{"compound": "H2O2 adsorbed on OH-terminated amorphous InGaZnO4 (6.9 OH nm⁻²)", "system": "not dissociated, surface concentration 0.86E14 cm-2", "method": "r²SCAN+rVV10", "remark": "one small patch, and a learned potential made the glass; the surface is metastable, as it has a lower form", "shortest O-Ga bond length between adsorbate and surface [angstrom]": 2.32, "d_min(H···O) of O-H···O hydrogen bonds, adsorbate H to acceptor [angstrom]": 1.52, "maximum adsorption-induced O–H bond length change [angstrom]": 0.058, "largest O-O bond length change, adsorbed minus free molecule [angstrom]": 0.005}